Simulation summary

HSE gives the (11-20) surface of Mg-Zn-In compound MgZnIn [P-6m2] (11.6 Å thin film) a work function φ of 4.11 eV.
rVV10 gives the U-Co-Pt-Sn compound U2CoPtSn [Pmc2_1] a near-Fermi-level density of states (DOS, window half-width ≈ 0.4 eV) of 2.044 states/eV per atom, a spin polarization near E_F of 62.43 % and a largest atomic spin magnetic moment of 1.799 μ_B.
GGA-PBEsol gives the strontium bismuth oxide Sr4Bi2O [I4/mmm] an electron effective mass of 0.18 m_0.
HSE06+D3(BJ) predicts that selenium-site phosphorus in beryllium selenide [P4/nmm] (substitution level 1/16) has a computed largest energy gap near the Fermi level of 2.995 eV and a computed ε(lowest unoccupied) − ε(highest occupied) of 0.000 eV. In experiments on undoped BeSe (adamantine, F-43m), the band gap is 4.3 eV (300 K).
HSE gives neutral interstitial hydrogen in ordered Ta0.375Nb0.625As0.375P0.625 [Cm] (32-site supercell) a near-Fermi-level density of states (DOS, window half-width ≈ 0.4 eV) of 0.219 states/eV per atom.
GGA-PBEsol predicts that Al5P4Sb [Imm2] has a polycrystalline P-wave velocity of 6.811 km s⁻¹, a polycrystalline transverse sound velocity of 3.797 km s⁻¹ and a Debye temperature from elastic constants of 449.4 K.
rVV10 predicts that W substituting for V in 1T-VS2 [P-3m1] (1 in 9) has a near-Fermi-level density of states (DOS, window half-width ≈ 0.4 eV) of 0.598 states/eV per atom, a total spin moment m_s of the cell of 0.000 μ_B and a largest atomic spin magnetic moment of 0.000 μ_B.
r²SCAN predicts that the (100) surface of NaNiO2 [Pmmn] (4.2 Å film) has a largest atomic spin magnetic moment of 1.551 μ_B.
DFT-LDA predicts that rocksalt silver monochloride (remark: doubtful: it includes the strain energy of another functional's geometry) has an enthalpy of formation of -0.47 eV/atom. In the lab, it shows a formation enthalpy of -127.15 kJ/mol.
GGA-PBEsol predicts that V substituting for Ti in MoSi2-type Ti2Pd [I4/mmm] (25% V) has a near-Fermi-level density of states (DOS, window half-width ≈ 0.4 eV) of 1.026 states/eV per atom.
vdW-DF2 gives the (100) surface of Pr-Cu-Cd compound PrCu9Cd2 [P4/mbm] (8.3 Å thin film) a near-Fermi-level density of states (DOS, window half-width ≈ 0.2 eV) of 0.806 states/eV per atom, a spin polarization near E_F of 58.18 % and a largest atomic spin magnetic moment of 2.121 μ_B.
vdW-DF-cx predicts that the nickel palladium selenide Ni7PdSe8 [P-3m1] (remark: doubtful: it includes the strain energy of another functional's geometry) has an excess enthalpy over a mechanical mixture of P63/mmc PdSe and P63/mmc NiSe of 16.52 meV/atom.
GGA-PBEsol predicts that silicon-site bismuth in hafnium tungsten silicide HfWSi [Pnma] (substitution level 1/8) has an energy of substitution of 3.79 eV.
HSE predicts that a neutral carbon self-interstitial in hafnium niobium titanium carbide Hf3Nb3TiC7 [Cm] (42-atom host supercell, chemical potentials taken from the elemental phases) (remark: doubtful: it includes the strain energy of another functional's geometry) has an energy of formation of 3.27 eV.
HSE predicts that the (110) surface of Ag-In-Sn compound AgInSn2 [P4/mmm] (7.0 Å thin film) (remark: doubtful: it includes the strain energy of another functional's geometry) has a surface energy γ of 0.38 J/m².
EAM (force field) predicts that the Co-Pb compound Co25Pb2 [R-3m] (two widely spaced dopants) has a pair interaction energy E_int (negative values indicate attraction) of -0.678 eV.
r²SCAN predicts that a neutral S vacancy (6-fold site) in Mg6CrS8 [Fm-3m] (30-atom cell, from the pure elements) has an energy of formation of 0.94 eV.
GGA-PBEsol predicts that the (110) surface of V-Mn-Fe-Al compound VMnFeAl [F-43m] (6.0 Å thin film) (remark: doubtful) has a net spin moment of 0.54 Bohr magnetons per atom.
MACE-MPA-0 (machine-learned potential) gives the vanadium zinc aluminum carbide V4ZnAlC2 [Amm2] a volume per atom of 12.2 A^3/atom.
r²SCAN gives the Fe-Co-Ni compound Fe5Co3Ni2 [C2/m] a mean Ni–neighbor distance (12 nearest neighbors) of 2.553 Å.
HSE gives ScTa5Nb10C8 [P3m1] (middle pair) (remark: doubtful: it includes the strain energy of another functional's geometry) a pair interaction energy E_int (negative values indicate attraction) of 0.041 eV.
SevenNet-0 (machine-learned potential) predicts that TiFe2Zn20 [Fd-3m] has an enthalpy of formation of -0.10 eV/atom.
r2SCAN+SOC gives tantalum-site niobium in D022 tantalum trialuminide (substitution level 1/9) a near-Fermi-level density of states (DOS, window half-width ≈ 0.4 eV) of 0.155 states/eV per atom.
r²SCAN gives the ordered In0.25Al0.75P0.25As0.75(11-20) surface [P3m1] (10.1 Å thin film) a CBM depth below vacuum of 3.78 eV.
AM05 gives the Ba-Pd-Ag-Zn compound BaPdAgZn [R3m] a volume per atom of 24.2 A^3/atom.
r²SCAN predicts that the Bi2O7Si2(110) surface [C2/m] (11.1 Å thin film) has a CBM depth below vacuum of 3.18 eV.
HISS predicts that MgZrN2 [Pnma] has a computed energy gap of 3.03 eV.
HSE gives the (101) surface of Mg-Zn-Al compound Mg5Zn4Al4 [I4/m] (11.3 Å thin film) (remark: doubtful: it includes the strain energy of another functional's geometry) a surface energy γ of 0.82 J/m².
PET-MAD-S 1.6 (machine-learned potential) predicts that the Sr-Mg compound Sr8Mg [I4/mmm] has a Hill-averaged shear modulus G_H of 5.43 GPa, a polycrystalline Young's modulus (Hill) of 14.26 GPa, a single-crystal elastic constant C11 of 14.03 GPa, a single-crystal elastic constant C12 of 11.44 GPa, a single-crystal elastic constant C13 of 12.25 GPa and a single-crystal elastic constant C33 of 15.39 GPa.
PET-OMat-S (machine-learned potential) gives cobalt-site platinum in V-Ir-Co-Ga compound VIrCoGa [F-43m] (substitution level 1/8) an energy of substitution of 0.29 eV.
N12 predicts that oxygen-site nitrogen (site 1 of 8) in ordered TiTa0.5Nb0.5O4 [Cm] (substitution level 1/32) has a near-Fermi-level density of states (DOS, window half-width ≈ 0.4 eV) of 0.490 states/eV per atom.
WC gives the (010) surface of indium cadmium bromide InCdBr3 [Pnma] (8.1 Å thin film) an ionization energy of 6.05 eV.